Calculated properties

Crystal  Symmetry  System  Method  Remark  Result
Zr3In  P63/mmc  -  DFT-PBEsol  -  energy of formation -0.27 eV per atom
BaZnCO3F2  P63/m  B substituting for C, 16.7% B  DFT-PBEsol  -  computed widest gap near the Fermi level 4.912 eV; computed gap between filled and empty levels 0.099 eV
Ba₄SnSi₂Ge₉  Cm, No. 8  -  DFT-r2SCAN  doubtful: it includes the strain energy of another functional's geometry  energy of mixing from Ba4Sn3Ge9 and Ba4Si3Ge9 in the Cm structure 2.938 meV/atom
TaNbMoRh  F-43m  neutral Mo-on-Ta antisite, 32-atom cell, from the pure elements  OFR2  doubtful: it includes the strain energy of another functional's geometry  defect formation energy 0.94 eV
ScPt₂In (110) surface  P4/mmm, No. 123  7.3 Å film  SCAN+rVV10  -  work function 4.49 eV
Ge₅Si₃  Pm, No. 6  -  HISS  -  computed widest gap near the Fermi level 1.073 eV; computed gap between filled and empty levels 1.073 eV
CdHgZnSe₃ (010) surface  Cm, No. 8  4.2 Å film  DFT-HSE06  -  mean distance to the nearest neighbour 2.458 Å; distance between the film's outermost nuclei 2.535 Å; shortest distance between two atoms 2.381 Å
RhPt2Ni2Al5  P4/mmm  -  PET-OMat-S (machine-learned potential)  -  volume 13.4 Å³ per atom
ZnGePAs (010) surface  Cc, No. 9  3.9 Å film  DFT-HSE06  -  electron affinity 4.18 eV
Zn₃SSe₂ (010) surface  Cc, No. 9  5.9 Å film  DFT-PBEsol  -  surface energy 0.49 J/m²
Ti₅As₂S  Pbam, No. 55  P at the S position, 1 in 4  DFT-r2SCAN  -  lattice constant a 6.795 Å; lattice constant b 10.23 Å; lattice constant c 3.604 Å; mean distance from the doped site to its 6 nearest neighbours 2.407 Å; change in volume per atom 0.070 %
MgTiNi₄  F4̄3m, No. 216  Co at the Ni position, 1 in 16  DFT-r2SCAN  -  substitution energy 0.50 eV
TaMoN  P4/nmm, No. 129  Sc at the Ta position, 1 in 8  HSE12s  -  density of states within about 0.4 eV of the Fermi level 0.198 states/eV per atom
ScPdAuAg  I4̄m2, No. 119  -  DFT-HSE06  doubtful: it includes the strain energy of another functional's geometry  energy of formation -0.67 eV per atom
W₂RuPt (100) surface  I4/mmm, No. 139  3.9 Å film  DFT-HSE06  -  density of states within about 0.2 eV of the Fermi level 0.542 states/eV per atom
Ca₂Zr₃O₈ (100) surface  C2/m, No. 12  5.2 Å film  DFT-r2SCAN  -  ionization potential 4.49 eV